Simulation summary

[r²SCAN] tetragonal LuIr2BeB (P4/nmm): mass density = 14.13 g cm⁻³, signed distance to the hull of all other phases (positive above) = 38 meV/atom, cohesive energy of the solid = 6.45 eV atom⁻¹, N(E_F) = 0.27 per eV per atom